DFT results

When Ta_Y (14-fold site) in Y6NiIn2 (P-62m, No. 189) (sublattice concentration 1/18) is calculated with PET-OMat-S (machine-learned potential), the substitutional energy is 1.3 eV.